With HSEsol, we obtain for Cu<sub>2</sub>InGaSe<sub>4</sub> in I-42m, no. 121 (remark: doubtful: it includes the strain energy of another functional's geometry) an enthalpy of mixing ΔH<sub>mix</sub> from the P-4m2 end members CuInSe<sub>2</sub> and CuGaSe<sub>2</sub> of -2.562 meV per atom.